Formula	Space group	System	Functional	Remark	Result
MnCo₂Al₃	P4/mmm	-	DFT-PBEsol	-	atomic orbital magnetic moment (most magnetic element) 0.034 Bohr magnetons; polycrystalline Poisson's ratio ν (Hill average) 0.244; longitudinal wave velocity of the polycrystalline aggregate 7.266 km/s; transverse elastic wave velocity in the polycrystal 4.230 km/s; Debye temperature ΘD from the average sound velocity 616.3 K
TiCr2S6	C2/m	+0.75% uniaxial strain along [010]	DFT-HSE06	-	D(E) averaged from about 0.2 eV below to about 0.2 eV above EF 0.311 states/eV per atom; spin polarization near EF 37.64 %; maximum atom-resolved spin moment 2.816 Bohr magnetons
tetragonal CHN	-	at 2 GPa	HSE06+D3	-	volumetric change -17.71 %
Ti₄TaCrGe₄	P3m1	-	DFT-r2SCAN	-	formation enthalpy 0.07 eV atom⁻¹
Cd2SbCl	R3m	on the lattice of Cd2AsCl	PET-OMAD-S (machine-learned potential)	without LO-TO splitting	highest-frequency Γ mode without LO–TO splitting 223 cm-1
C5H12Cl2N2Pd	P212121	at 3 GPa	r2SCAN+rVV10	doubtful	electron effective mass m* 5.03 m0
MnMo₇	P4/mmm	-	DFT-PBEsol	-	magnetic moment per atom 0.17 μB per atom
Ge₂Ga₂Te₅	P-3m1	-0.5% biaxial strain in the (0001) plane	rev-vdW-DF2	-	D(E) averaged from about 0.2 eV below to about 0.2 eV above EF 0.380 states/eV per atom; average in-plane stress (tensile positive) -0.374 GPa
Zr₂W₂N₃	C2/m	-0.8% uniaxial strain along [100]	DFT-r2SCAN	-	volume 12.3 Å³ per atom
Cu₂Ag₆In	Immm	-	DFT-HSE06	-	volume 17.0 Å³ per atom
Mo₂Au	I4/mmm	at 20 GPa	DFT (LDA)	-	volume 14.5 Å³ per atom
SrGaP2O8	C2/m	-	AM05	-	calculated Eg 0.00 eV
MgHg₃STe₃	R3m	-	DFT-PBEsol	-	formation enthalpy -0.28 eV atom⁻¹
C₆H₈Cl₆Cu₂N₄	P-1	-2.4% biaxial strain in the (001) plane, other dimensions held	rVV10	not the ground state	maximum atom-resolved spin moment 0.517 Bohr magnetons; elastic strain energy 3.466 meV atom⁻¹; average in-plane stress (tensile positive) -1.911 GPa
Ni₆Pd₂Sn₃Sb	Pmm2	-0.5% uniaxial strain along [001]	DFT-r2SCAN	-	maximum first-shell Sb–neighbour separation r_max 2.920 Å; ⟨ε⊥⟩ 0.174 %
Ir4CoAl5	P4/mmm	+1.2% biaxial strain in the (001) plane	SevenNet-0 (machine-learned potential)	-	elastic strain energy 0.688 meV atom⁻¹; average in-plane stress (tensile positive) 0.728 GPa